Compound  Method  Remark  300 °C reverse rate constant per site at unit coverages, log10(k/s⁻¹)
adsorbed HF + adsorbed O → adsorbed OH + adsorbed F over Mo(111)  harmonic transition-state theory on RPBE//rev-vdW-DF2  a lower minimum than the products' lies just after the saddle  1.5